Computed values

Task: estimate the r2SCAN result for Fe6Ga [R-3m].
Answer: Re(ε) at 633 nm -3.3 and imaginary part of the dielectric function at 633 nm 18

Q: What does r2SCAN give for TaV2Ru [F-43m]?
A: The Re(ε) at 633 nm is -7.9 and the imaginary part of the dielectric function at 633 nm is 36.

Task: estimate the r2SCAN result for SrRuGa2 [R-3m].
Answer: Re(ε) at 633 nm -10 and imaginary part of the dielectric function at 633 nm 13

Task: estimate the r2SCAN result for YZr2Rh [P4mm].
Answer: Re(ε) at 633 nm -6.1 and imaginary part of the dielectric function at 633 nm 21